Computed values

Q: What does harmonic transition-state theory on optB88-vdW//rev-vdW-DF2 give for *CH2CH + *O → *C2H2 + *OH on Pt(111) (remark: the same calculation in rev-vdW-DF2 missed its lab check on barriers)?
A: The log10 of the forward rate constant in s⁻¹ (200 °C, per site at unit coverages) is 1.3, the log10 of the forward rate constant in s⁻¹ (300 °C, per site at unit coverages) is 3.4, the log10 of the forward rate constant in s⁻¹ (400 °C, per site at unit coverages) is 4.9 and the log10 of the backward rate constant in s⁻¹ (300 °C, per site at unit coverages) is 3.5.